First-principles data

| crystal | case | method | remark | formation energy E_f [eV] |
|---|---|---|---|---|
| rutile iridium(IV) oxide | neutral Ir vacancy, 24-atom cell, Ir-rich | PBEsol | doubtful: it includes the strain energy of another functional's geometry | 3.06 |